{"compound": "Sr₂ZrTiO₆", "space_group": "I4/m", "method": "r²SCAN", "lattice parameter a [Å]": 5.651, "cell parameter along the c axis [Å]": 8.113, "density [g/cm^3]": 5.260, "⟨dNN⟩ [Å]": 2.111, "minimum atomic pair distance r_min [Å]": 1.967}
{"compound": "Ag₈Zn₂Ga", "system": "(001) film, thickness ≈ 12 Å, indices referred to the ordered cell, Mg substituted for the outermost Ag", "method": "GGA-PBEsol", "theoretical Eg [eV]": 0.00}
{"compound": "Ca2PtPdSn4", "space_group": "Amm2", "system": "Au substituting for Pd, 1 in 4", "method": "r²SCAN", "lattice parameter a [Å]": 7.445, "unit-cell parameter b [Å]": 4.445, "cell parameter along the c axis [Å]": 11.28, "mean dopant–neighbour distance over the 9 closest atoms [Å]": 3.015, "per-atom volume change ΔV/V0 [%]": 0.840}
{"compound": "TiNb2Ge6", "space_group": "C222", "system": "neutral Nb vacancy, 36-atom cell, from the pure elements", "method": "HSE", "remark": "doubtful: it includes the strain energy of another functional's geometry", "E_f [eV]": 3.58}